First-principles data

Formula, Case, Theory, Remark, Result
amorphous HfO2 with 6.7 OH per nm², "reaction O-H* + HfCl4 → O-HfCl3* + HCl at a full inhibitor layer of CF3C2H4SH (bound by CF3C2H4SH + OH* → C3H4SF3* + H2O; 3.3 per nm²), less one molecule per cell,, 1.19 nm² cell, gas at 10 Pa", transition-state theory on r²SCAN+rVV10, not checked against measurements; one patch of a glass that a learned potential made; with estimated vibrations, "Arrhenius activation energy at 250 °C, relative to the adsorbed state 0.87 eV; log10(ν / s⁻¹) of the reaction out of the adsorbed state at 250 °C 13.1; log10(k/s⁻¹) from the adsorbed state at 250 °C 4.7; log10 of the back-reaction rate constant in s⁻¹ at 250 °C 11.4; Arrhenius activation energy of the gaseous product's desorption step, 250 °C 0.24 eV; log10 A (s⁻¹) for desorption of the gaseous product at 250 °C 14.2"
bare (100) face of TiN, "reaction Ru(cymene)(chd) → Ru(cymene)* + chd* (Ru(cymene)(chd) = (1,3-cyclohexadiene)(p-cymene)ruthenium) at a full inhibitor layer of aniline (bound by aniline → C6H6N* + ½ H2; 4.5 per nm²), less one molecule per cell,, at a gas pressure of 10 Pa, in a 1.78 nm² simulation cell", transition-state theory on r²SCAN+rVV10, "not checked against measurements; a structure isn't fully relaxed; from a constrained structure, not a true saddle; its electronic state is in doubt; the inhibitors move aside, over an unknown barrier; with estimated vibrations", log10(ν / s⁻¹) of the reaction out of the adsorbed state at 250 °C 12.6; log10(k/s⁻¹) from the adsorbed state at 250 °C -41.3
amorphous SiO2 surface bearing 4.1 OH groups per nm², "dicarbonyl(cyclopentadienyl)cobalt adsorbed on a full inhibitor layer of acetic acid (bound by AcOH + OH* → C2H3O2* + H2O; 3.4 per nm²), at a gas pressure of 10 Pa, in a 1.45 nm² simulation cell", transition-state theory on rev-vdW-DF2//r²SCAN+rVV10, not checked against measurements; one patch of a glass that a learned potential made; the slab has a lower form; with estimated vibrations, "log10 of the fractional coverage of physisorbed or chemisorbed intact molecules in equilibrium with the gas at 250 °C, not counting reactions -8.7"
"W (110), bare", "reaction [C3H4F3S]* + Hf(NMe2)4 → NMe2* + [C3H4F3S]Hf(NMe2)3 (Hf(NMe2)4 = tetrakis(dimethylamido)hafnium) at a full inhibitor layer of CF3C2H4SH (bound by CF3C2H4SH → C3H4SF3* + ½ H2; 6.1 per nm²), less one molecule per cell,, at a gas pressure of 10 Pa, in a 1.48 nm² simulation cell", transition-state theory on r²SCAN+rVV10, "not checked against measurements; an inhibitor lifts off the surface, over an unknown barrier; from a constrained structure, not a true saddle; the final products' energy is unknown; the reference layer relaxed to a lower form; with estimated vibrations", "log10 of the site-normalised net rate (s⁻¹) at 150 °C, parallel reactions not considered -82.8; log10 of the site-normalised net rate (s⁻¹) at 250 °C, parallel reactions not considered -68.3; log10 of the site-normalised net rate (s⁻¹) at 350 °C, parallel reactions not considered -58.4"
bare Cu(111), "tetrakis(dimethylamido)hafnium adsorbed on a full inhibitor layer of 1,3-diisopropylimidazol-2-ylidene (bound by IiPr → IiPr*; 1.3 per nm²), less one molecule per cell,, 1.48 nm² cell, gas at 10 Pa", transition-state theory on r²SCAN+rVV10, not checked against measurements; with estimated vibrations, "log10 of the fractional coverage of physisorbed or chemisorbed intact molecules in equilibrium with the gas at 250 °C, not counting reactions -3.4"
bare Ru(0001), "bis(ethylcyclopentadienyl)ruthenium adsorbed on a full inhibitor layer of phenylphosphonic acid (bound by PhPO3H2 → PC6H6O3* + ½ H2; 1.9 per nm²), 1.57 nm² cell", r²SCAN+rVV10, not checked against measurements, "adsorption energy of the intact molecule, negative when bound -1.25 eV"